First-principles data

Crystal	System	Functional	Remark	Result
amorphous InGaZnO$_{4}$ (a-InGaZnO$_{4}$)	random O atom, defectless	r2SCAN with a full core hole	such values missed their lab check; a learned potential made the glass	centroid of the O K-edge absorption (over 528 to 548 eV, with 1 eV broadening, calibrated to ZnO's measured peak, mean over the 6 sites where it's bonded to 2 In, 1 Ga and 1 Zn) 538.54 eV; centroid of the O K-edge absorption (over 528 to 548 eV, with 1 eV broadening, calibrated to ZnO's measured peak, mean over the 3 sites where it's bonded to 2 In and 2 Zn) 538.41 eV; centroid of the O K-edge absorption (over 528 to 548 eV, with 1 eV broadening, calibrated to ZnO's measured peak, mean over the 3 sites where it's bonded to 3 In and 1 Ga) 538.61 eV; centroid of the O K-edge absorption (over 528 to 548 eV, with 1 eV broadening, calibrated to ZnO's measured peak, mean over the 5 sites where it's bonded to 3 In and 1 Zn) 538.35 eV; centroid of the O K-edge absorption (over 528 to 548 eV, with 1 eV broadening, calibrated to ZnO's measured peak, mean over the 5 sites where it's bonded to 1 In and 2 Ga) 538.64 eV; centroid of the O K-edge absorption (over 528 to 548 eV, with 1 eV broadening, calibrated to ZnO's measured peak, mean over the 3 sites where it's bonded to 1 In, 2 Ga and 1 Zn) 538.55 eV
amorphous phase of In-Ga-Zn-O with 5:1:6 cation stoichiometry	O atom (of those within 4 Å) whose 1s level changes most at an O vacancy (charge +2)	r2SCAN with half a core hole	such values missed their lab check; a learned potential made the glass; some sites aren't minima in HSE06; some sites include a lasting rearrangement of the glass	centroid of the O K-edge absorption (over 528 to 548 eV, with 1 eV broadening, calibrated to ZnO's measured peak, highest of 16 sites) 539.11 eV; scatter (1σ) of the centroid of the O K-edge absorption (over 16 sites) 0.32 eV; shift of the onset of the O K-edge absorption (relative to the same atom without the defect, mean over 16 sites) -0.48 eV; shift of the onset of the O K-edge absorption (relative to the same atom without the defect, lowest of 16 sites) -1.03 eV; shift of the onset of the O K-edge absorption (relative to the same atom without the defect, highest of 16 sites) -0.04 eV; scatter (1σ) of the shift of the onset of the O K-edge absorption (over 16 sites) 0.31 eV